1. O interstitial at the asymmetric Σ27 (1 -4 1)/(-11 -4 5) grain boundary in bcc W (θ = 35.4°), rank 2 among 88 sites, lowest MLIP energy first, solute density 0.78 nm⁻²: LAK + Landauer transport (remark: the same calculation in r2SCAN missed its lab check on pure metals' clean boundaries; the solute changed the boundary's structure) solute contribution to the specific grain boundary resistance 0.212 fΩ m², AR 1.87 fΩ m², mean electron reflection probability for incidence from the (1 -4 1) grain 59.1 %, mean electron reflection probability for incidence from the (-11 -4 5) grain 57.5 %, Landauer conductance per unit area 0.3122 ×10¹⁵ S/m²
2. fcc Cu Σ5 (210)[001] symmetric tilt grain boundary with Si segregant, on Cu sites, solute coverage 3.5 atoms/nm²: PBEsol + Landauer transport (remark: the same calculation in r2SCAN missed its lab check on pure metals' clean boundaries; the solute changed the boundary's structure; may not be converged) solute contribution to the specific grain boundary resistance 0.211 fΩ m², AR 0.350 fΩ m², mean electron reflection probability 28.9 %, Landauer conductance per unit area 0.8249 ×10¹⁵ S/m²
3. Mn-doped Σ7 (321)[-111] symmetric tilt grain boundary of fcc Ir, on Ir sites, solute coverage 3.62 atoms/nm²: LDA + Landauer transport (remark: the same calculation in r2SCAN missed its lab check on pure metals' clean boundaries; what a magnetic solute adds depends strongly on the functional; may not be converged) solute contribution to the specific grain boundary resistance 0.1 fΩ m², AR 0.814 fΩ m², mean electron reflection probability 62.2 %, Landauer conductance per unit area 0.7642 ×10¹⁵ S/m²
4. W at the Σ11(332)[1-10] STGB in bcc Mo, on Mo sites, solute coverage 4.3 atoms/nm²: PBEsol + Landauer transport (remark: the same calculation in r2SCAN missed its lab check on pure metals' clean boundaries; the solute hardly binds there; the solute's site lies off the boundary plane; may not be converged) solute contribution to the specific grain boundary resistance 0.016 fΩ m², AR 0.901 fΩ m², mean electron reflection probability 52.9 %, Landauer conductance per unit area 0.5868 ×10¹⁵ S/m²
5. Al substituting for Mo at the (112)[1-10] symmetric tilt grain boundary in C11b MoSi2, 4.89 solute atoms per nm²: r2SCAN + Landauer transport (remark: this method missed its lab check on pure metals' clean boundaries; may not be converged; sensitive to the cell, as the crystal has few channels) solute contribution to the specific grain boundary resistance -2.8 fΩ m², AR 12.1 fΩ m², mean electron reflection probability 61.2 %, Landauer conductance per unit area 0.05058 ×10¹⁵ S/m²
6. N-doped (11-22)[1-100] symmetric tilt grain boundary in hcp Ru, interstitially segregated, 1.06 solute atoms per square nanometre: r2SCAN + Landauer transport (remark: this method missed its lab check on pure metals' clean boundaries; may not be converged) solute contribution to the specific grain boundary resistance 0.048 fΩ m², AR 0.440 fΩ m², mean electron reflection probability 42.5 %, Landauer conductance per unit area 0.9661 ×10¹⁵ S/m²
7. substitutional Ti on the Ru site at the Σ5(310)[001] symmetric tilt grain boundary of CsCl-type RuAl, 3.55 solute atoms/nm²: PBEsol + Landauer transport (remark: the same calculation in r2SCAN missed its lab check on pure metals' clean boundaries; may not be converged) solute contribution to the specific grain boundary resistance 0.33 fΩ m², AR 2.58 fΩ m², mean electron reflection probability 77.2 %, Landauer conductance per unit area 0.2994 ×10¹⁵ S/m²
8. Mg substituting for Al at the (101)[010] symmetric tilt grain boundary in θ-CuAl2, 4.34 solute atoms per nm²: PBEsol + Landauer transport (remark: the same calculation in r2SCAN missed its lab check on pure metals' clean boundaries; a lower structure of the clean boundary exists; may not be converged) solute contribution to the specific grain boundary resistance 0.133 fΩ m², AR 0.770 fΩ m², mean electron reflection probability 43.8 %, Landauer conductance per unit area 0.5686 ×10¹⁵ S/m²
9. H at the asymmetric 82° grain boundary (-1 3 -2)/(-1 0 1) in C54 TiSi2, lowest arrangement found, 4.97 solute atoms per nm², with a the shortest axis and c the longest: PBEsol + Landauer transport (remark: the same calculation in r2SCAN missed its lab check on pure metals' clean boundaries) solute contribution to the specific grain boundary resistance 0.12 fΩ m², AR 2.13 fΩ m², mean electron reflection probability for incidence from the (-1 3 -2) grain 57.0 %, mean electron reflection probability for incidence from the (-1 0 1) grain 58.1 %, Landauer conductance per unit area 0.2702 ×10¹⁵ S/m²
10. interstitial O at the Σ7 (321)[-111] symmetric tilt grain boundary in CsCl-type NiAl, 3.26 solute atoms/nm²: PBEsol + Landauer transport (remark: the same calculation in r2SCAN missed its lab check on pure metals' clean boundaries; the solute changed the boundary's structure; may not be converged) solute contribution to the specific grain boundary resistance 0.192 fΩ m², AR 0.901 fΩ m², mean electron reflection probability 48.6 %, Landauer conductance per unit area 0.5395 ×10¹⁵ S/m²
11. W at the Σ5 (310)[001] symmetric tilt grain boundary in fcc Rh, substituting for Rh, 4.38 solute atoms per nm²: r2SCAN + Landauer transport (remark: this method missed its lab check on pure metals' clean boundaries; may not be converged) solute contribution to the specific grain boundary resistance 0.141 fΩ m², AR 0.666 fΩ m², mean electron reflection probability 61.2 %, Landauer conductance per unit area 0.9187 ×10¹⁵ S/m²
12. Sc substituting for Al at the Σ11 (113)[1-10] symmetric tilt grain boundary in L12 Al3Sc, 1.81 solute atoms per nm²: r2SCAN + Landauer transport (remark: this method missed its lab check on pure metals' clean boundaries; may not be converged) solute contribution to the specific grain boundary resistance -0.1 fΩ m², AR 1.64 fΩ m², mean electron reflection probability 48.4 %, Landauer conductance per unit area 0.2954 ×10¹⁵ S/m²
13. magnesium-containing Σ = 3 (112)[1-10] symmetrical tilt boundary in face-centred cubic Al, on Al sites, solute coverage 2.56 atoms/nm²: r2SCAN + Landauer transport (remark: this method missed its lab check on pure metals' clean boundaries; the solute changed the boundary's structure; may not be converged) solute contribution to the specific grain boundary resistance 0.006 fΩ m², AR 0.345 fΩ m², mean electron reflection probability 32.8 %, Landauer conductance per unit area 0.9507 ×10¹⁵ S/m²